Computed values

crystal  space group  system  method  remark  substitution energy [eV]
Hf2NiAl3  No. 194  Zr_Hf center, on 1 of 12 sublattice sites  optB88-vdW  doubtful: it includes the strain energy of another functional's geometry  -0.15
Fe3Al2Si3  No. 2  Zr_Al center (13-fold site), on 1 of 8 sublattice sites  DFT (PBEsol)  -  1.24
wurtzite-stannite Ag2HgSnS4  -  In_Sn center, on 1 of 4 sublattice sites  DFT (PBEsol)  -  0.13
Ti2Rh  I4/mmm  Ru substituting for Rh, 1 in 9  hybrid DFT (HSE06)  doubtful  0.26
Rb2NaCrCl6  No. 225  Zn_Cr center, on 1 of 4 sublattice sites  DFT (r2SCAN)  doubtful: it includes the strain energy of another functional's geometry  2.91
HfTaNb  No. 156  Ti_Nb center, on 1 of 9 sublattice sites  PET-OMat-S (machine-learned potential)  -  0.12
TiCoSi  P-62m  Fe substituting for Co, 1 in 9  r²SCAN+rVV10  -  0.51
Sn2Ge3Si7  No. 6  P_Ge center (site 2 of 3), on 1 of 6 sublattice sites  rSCAN  doubtful: it includes the strain energy of another functional's geometry  0.57
MgZnSnO4  No. 8  S_O center (site 5 of 6), on 1 of 16 sublattice sites  DFT (LDA)  doubtful: it includes the strain energy of another functional's geometry  3.43
La2Ag3Cu2  No. 12  In_Ag center (11-fold site), on 1 of 12 sublattice sites  rVV10  doubtful: it includes the strain energy of another functional's geometry  -0.27
CoNiCu3Al5  P4mm  Cd substituting for Al (site 5 of 5), 1 in 20  DFT (r2SCAN)  -  1.22
Nb3B2  No. 127  Al_Nb center (6-fold site), on 1 of 18 sublattice sites  PET-OMat-S (machine-learned potential)  -  1.98
ZrPd2Sb  No. 194  Ga_Sb center, on 1 of 8 sublattice sites  DFT (r2SCAN)  -  -0.33
Ni3AgCu2Sn2  No. 115  Au_Ag center, on 1 of 4 sublattice sites  r²SCAN+SOC  -  -0.37
Ag3Ga2AlSe6  I-4  Sn substituting for Ga (site 2 of 3), 1 in 4  DFT (PBEsol)  -  1.21
CuAlSSe  No. 9  P_S center, on 1 of 10 sublattice sites  optB86b-vdW  doubtful: it includes the strain energy of another functional's geometry  1.84